{"formula": "Hf5NbC6", "sg": "P-3m1", "xc": "r2SCAN", "a [angstrom]": 3.260, "unit cell dimension c [angstrom]": 15.99}
{"formula": "rhombohedral Bi2Te3", "xc": "r2SCAN+D3(BJ)", "a [angstrom]": 4.395, "unit cell dimension c [angstrom]": 31.34, "density [g cm⁻³]": 7.611, "mean distance to the closest neighbouring atom [angstrom]": 3.100, "mean interlayer spacing ⟨d⟩ [angstrom]": 10.45, "measured": "a = 4.38, c = 30.6 Å (tellurobismuthite, natural mineral, trace Se, X-ray powder diffraction), density 7.7 g/cm³ (300 K)"}